Simulation summary

Formula & Symmetry & Case & Theory & Distance from As to Zn (the 3rd nearest Zn) [Å] & Stretching force constant between As and Zn (the 3rd nearest Zn) [eV/Å²] \\
\hline
ZnInGaO₄ (indium gallium zinc oxide) & R3m, #160 & point defect As_O, ordered structure, O site coordinated by 1 Ga and 3 Zn, neutral charge state, 1 unpaired electron & r2SCAN & 2.38 & 4.7 \\